- monoclinic ordered TiRu2Sn0.4Si0.6 (C2/m): r2SCAN+rVV10 shear modulus G 140 GPa, E 354 GPa
- Cs3Cu3P2 (R-3m): DFT (r2SCAN) shear modulus G 8 GPa, E 22 GPa
- Y3O2 (P63/mmc): DFT (PBEsol) shear modulus G 34 GPa, E 89 GPa
- NbNi6Al (Pm-3m): DFT (r2SCAN) shear modulus G 110 GPa, E 282 GPa
- LiGeSi3As4 (Pbam): r2SCAN+rVV10 shear modulus G 17 GPa, E 44 GPa
- monoclinic InSbO4 (indium antimonate) (P2_1/c): DFT (r2SCAN) shear modulus G 91 GPa, E 235 GPa
- tetragonal Hg1 Pt1 (P4/mmm): DFT (r2SCAN) shear modulus G 36 GPa, E 101 GPa
- rhombohedral Ir4 La1 Sb9 Sn3 (R3): r2SCAN+rVV10 shear modulus G 66 GPa, E 165 GPa
- orthorhombic Hg7 Mg8 Ti1 (Pmm2): DFT (r2SCAN) shear modulus G 21 GPa, E 56 GPa
- Be2OS (I-42d): DFT (r2SCAN) shear modulus G 97 GPa, E 238 GPa
- ZnBeSe2 (Pmn21): r2SCAN+rVV10 shear modulus G 38 GPa, E 98 GPa
- tetragonal Cd8 Mn4 Ni8 W1 (P4/m): DFT (r2SCAN) shear modulus G 33 GPa, E 81 GPa
- 1T-TiTe2 (P-3m1): r2SCAN+rVV10 shear modulus G 20 GPa, E 50 GPa
- trigonal Al35 H3 P36 (P3m1): DFT (r2SCAN) shear modulus G 47 GPa, E 120 GPa
- α-NaFeO2-type SrHfN2 (R-3m): r2SCAN+rVV10 shear modulus G 126 GPa, E 304 GPa
- trigonal S36 Sb1 Ti20 (P-3m1): DFT (r2SCAN) shear modulus G 28 GPa, E 69 GPa
- cubic antiperovskite Ca3SiO: DFT (PBEsol) shear modulus G 55 GPa, E 128 GPa
- calcite-type chromium orthoborate: r2SCAN+U shear modulus G 125 GPa, E 315 GPa
- NiMo2O7 (P-1): r2SCAN+U+rVV10 shear modulus G 40 GPa, E 104 GPa
- rhombohedral Ni1 Pt4 (R-3m): DFT (r2SCAN) shear modulus G 75 GPa, E 204 GPa
- trigonal Al1 Li1 Mg2 Se3 Te1 (P-3m1): r2SCAN+rVV10 shear modulus G 23 GPa, E 58 GPa
- rhombohedral Al2 Cs1 Pt2 (R-3m): r2SCAN+rVV10 shear modulus G 6 GPa, E 18 GPa
- corundum-type dicobalt trioxide: DFT (r2SCAN) shear modulus G 170 GPa, E 424 GPa
- monoclinic Sn(BF4)2 (tin(II) fluoroborate) (C2/m): r2SCAN+rVV10 shear modulus G 13 GPa, E 36 GPa
- Ag2PO3F (C2/c): DFT (r2SCAN) shear modulus G 10 GPa, E 28 GPa
- orthorhombic Pt2 W1 (Cmcm): DFT (r2SCAN) shear modulus G 136 GPa, E 357 GPa
- triclinic Be3 Cd1 Se8 Zn4 (P1): DFT (r2SCAN) shear modulus G 33 GPa, E 86 GPa
- cubic Al3 Ga2 Li1 O8 (P4_332): DFT (r2SCAN) shear modulus G 117 GPa, E 296 GPa
- orthorhombic Cd2 Se3 Zn1 (Pnma): r2SCAN+rVV10 shear modulus G 16 GPa, E 43 GPa
- PbBO3 (R-3): DFT (r2SCAN) shear modulus G 41 GPa, E 109 GPa
- monoclinic Be4 Cd1 Te5 (C2): r2SCAN+rVV10 shear modulus G 33 GPa, E 83 GPa
- triclinic O6 Pa2 Sn1 (P-1): r2SCAN+rVV10 shear modulus G 51 GPa, E 133 GPa